According to LAK on r2SCAN geometries, an O atom (bonded to 2 In, 1 Ga and 1 Zn; 2.53 Å from the defect) at an O vacancy holding one H (charge -1; as H on metal; the missing O was bonded to 1 In and 2 Ga; nearest metals Ga at 1.6 Å, In at 1.6 Å, Ga at 2.2 Å, In at 3.1 Å and Ga at 3.6 Å) in amorphous InGaZnO4 (cooled at 3 K/ps) (remark: such values missed their lab check; a learned potential made the glass; metals trap two of the electrons, and in HSE06 such forms are almost never as stable as charge +1) has a ¹⁷O C_Q of 2.69 MHz. At the r2SCAN level, an O atom (neighbours Zn at 1.92 Å (which has 4 O), In at 2.06 Å (6 O), In at 2.13 Å (6 O), In at 2.23 Å (5 O); 3.37 Å from the defect) at an O vacancy holding one H (charge -1; as H on metal; the missing O was bonded to 1 In and 2 Ga; nearest metals Ga at 1.9 Å, In at 2.0 Å, Ga at 2.7 Å, Zn at 3.1 Å and Zn at 3.3 Å) in amorphous In-Ga-Zn-O (In:Ga:Zn = 2:1:1) (remark: such values missed their lab check; a learned potential made the glass; it may ionize in a larger cell; metals trap two of the electrons, and in HSE06 such forms are almost never as stable as charge +1) shows a ¹⁷O C_Q of -1.67 MHz and an EFG asymmetry parameter η of 0.32.